Computed values

gas-phase dissociation BMe(NMe2) → BMe + NMe2 by CCSD(T)//ωB97X-D3(BJ) (remark: not checked against measurements) → 0 K bond dissociation energy 4.05 eV
Cl atom loss from gaseous IrCl3(NH2) to form IrCl2(NH2) by PBE0-D3(BJ)//ωB97X-D3(BJ) (remark: not checked against measurements) → 0 K bond dissociation energy 2.46 eV
the gas-phase dissociation FeBr → Fe + Br by PBE0-D3(BJ)//ωB97X-D3(BJ) (remark: not checked against measurements; includes a large, rough spin-orbit shift; a ground state's spin is unsure) → 0 K bond dissociation energy 3.11 eV
Br atom loss from gaseous CFClBrI to form CFClI by B2GP-PLYP-D3(BJ)//ωB97X-D3(BJ) (remark: not checked against measurements) → 0 K bond dissociation energy 2.43 eV
gas-phase dissociation HfF(NMe2) → Hf(NMe2) + F by B2GP-PLYP-D3(BJ)//ωB97X-D3(BJ) (remark: not checked against measurements) → 0 K bond dissociation energy 6.86 eV
the gas-phase dissociation InMe3(CO) → InMe3 + CO by PBE0-D3(BJ)//ωB97X-D3(BJ) (remark: not checked against measurements) → 0 K bond dissociation energy 0.18 eV
gas-phase dissociation CuCl(SMe2) → CuCl + Me2S by B2GP-PLYP-D3(BJ)//ωB97X-D3(BJ) (remark: not checked against measurements) → 0 K bond dissociation energy 1.89 eV
gas-phase dissociation InMe(OtBu) → In(OtBu) + CH3 by B2GP-PLYP-D3(BJ)//ωB97X-D3(BJ) (remark: not checked against measurements) → 0 K bond dissociation energy 0.55 eV
F atom loss from gaseous IrHF to form IrH by PBE0-D3(BJ)//ωB97X-D3(BJ) (remark: not checked against measurements; a ground state's spin is unsure) → 0 K bond dissociation energy 3.84 eV
gas-phase dissociation MoCp(OMe) → MoCp + OCH3 by r2SCAN-D4//ωB97X-D3(BJ) (remark: not checked against measurements) → 0 K bond dissociation energy 4.70 eV
F atom loss from gaseous TeHF to form TeH by CCSD(T)//ωB97X-D3(BJ) (remark: not checked against measurements) → 0 K bond dissociation energy 3.41 eV
cleavage of the FeBr(CO)3–CO bond in gas-phase FeBr(CO)4 by r2SCAN-D4//ωB97X-D3(BJ) (remark: not checked against measurements; a ground state's spin is unsure) → 0 K bond dissociation energy 1.34 eV
gas-phase dissociation APTES → Si(OEt)3 + NH2CH2CH2CH2, parent molecule: (3-aminopropyl)triethoxysilane by ωB97M-V//ωB97X-D3(BJ) (remark: not checked against measurements) → 0 K bond dissociation energy 4.15 eV
the gas-phase dissociation PH2F → PH2 + F by CCSD(T)//ωB97X-D3(BJ) (remark: not checked against measurements) → 0 K bond dissociation energy 4.71 eV
the gas-phase dissociation VI4 → VI3 + I by B2GP-PLYP-D3(BJ)//ωB97X-D3(BJ) (remark: not checked against measurements; an electronic state is unsure) → 0 K bond dissociation energy 2.62 eV
cleavage of the Sn(NH2)–NH2 bond in gas-phase Sn(NH2)2 by r2SCAN-D4//ωB97X-D3(BJ) (remark: not checked against measurements) → 0 K bond dissociation energy 3.08 eV
gas-phase dissociation GeH(vinyl) → Ge(vinyl) + H by B2GP-PLYP-D3(BJ)//ωB97X-D3(BJ) (remark: not checked against measurements) → 0 K bond dissociation energy 2.87 eV
gas-phase dissociation Ir(MeCp)2 → Ir(MeCp) + MeCp by B2GP-PLYP-D3(BJ)//ωB97X-D3(BJ) (remark: not checked against measurements) → 0 K bond dissociation energy 4.98 eV
cleavage of the TiCl3–CF3 bond in gas-phase Ti(CF3)Cl3 by r2SCAN-D4//ωB97X-D3(BJ) (remark: not checked against measurements) → 0 K bond dissociation energy 2.11 eV
I atom loss from gaseous CFClI to form CFCl by ωB97M-V//ωB97X-D3(BJ) (remark: not checked against measurements) → 0 K bond dissociation energy 1.10 eV
the gas-phase dissociation W(NH3) → W + NH3 by B2GP-PLYP-D3(BJ)//ωB97X-D3(BJ) (remark: not checked against measurements; a ground state's spin is unsure) → 0 K bond dissociation energy 1.20 eV
cleavage of the Mo(CO)3–PF3 bond in gas-phase Mo(CO)3(PF3) by ωB97M-V//ωB97X-D3(BJ) (remark: not checked against measurements) → 0 K bond dissociation energy 1.40 eV
O atom loss from gaseous SO2Br2 to form SOBr2 by CCSD(T)//ωB97X-D3(BJ) (remark: not checked against measurements) → 0 K bond dissociation energy 3.93 eV
H atom loss from gaseous AsO2H to form AsO2 by PBE0-D3(BJ)//ωB97X-D3(BJ) (remark: not checked against measurements) → 0 K bond dissociation energy 2.34 eV
cleavage of the P(OH)2–OH bond in gas-phase P(OH)3 by B2GP-PLYP-D3(BJ)//ωB97X-D3(BJ) (remark: not checked against measurements) → 0 K bond dissociation energy 4.42 eV
gas-phase dissociation Mo(MeCp) → Mo + MeCp by B2GP-PLYP-D3(BJ)//ωB97X-D3(BJ) (remark: not checked against measurements) → 0 K bond dissociation energy 2.37 eV
F atom loss from gaseous SiFCl2I to form SiCl2I by CCSD(T)//ωB97X-D3(BJ) (remark: not checked against measurements) → 0 K bond dissociation energy 6.50 eV
cleavage of the Ta(NH2)2–NH2 bond in gas-phase Ta(NH2)3 by CCSD(T)//ωB97X-D3(BJ) (remark: not checked against measurements) → 0 K bond dissociation energy 4.29 eV
the gas-phase dissociation Ru(PhEt)(chd) → Ru(chd) + PhEt, PhEt: ethylbenzene, chd: 1,3-cyclohexadiene by ωB97M-V//ωB97X-D3(BJ) (remark: not checked against measurements) → 0 K bond dissociation energy 3.16 eV
gas-phase dissociation SiEt(OMe)2 → Si(OMe)2 + C2H5 by ωB97M-V//ωB97X-D3(BJ) (remark: not checked against measurements) → 0 K bond dissociation energy 1.37 eV
cleavage of the ZrCl3–NCO bond in gas-phase ZrCl3(NCO) by B2GP-PLYP-D3(BJ)//ωB97X-D3(BJ) (remark: not checked against measurements) → 0 K bond dissociation energy 5.21 eV
gas-phase dissociation GeMe3(SiH3) → GeMe3 + SiH3 by r2SCAN-D4//ωB97X-D3(BJ) (remark: not checked against measurements) → 0 K bond dissociation energy 2.96 eV